First-principles data

| Crystal | Symmetry | Method | Result |
|---|---|---|---|
| hexagonal BiTaS₂ | P6₃/mmc, hexagonal | r²SCAN+rVV10 | magnetic moment 0.00 μB per atom |
| BiF3 | P63/mmc | r²SCAN | electron effective mass m* 2.15 m0 |
| monoclinic Li₂BaZnAs₂ | P2₁/c, monoclinic | r²SCAN+rVV10 | average volume per atom 21.0 Å³/atom |
| orthorhombic TlInBr₂ | Pmmn, orthorhombic | r²SCAN, averaged at 300 K | average hole effective mass 0.51 m0 |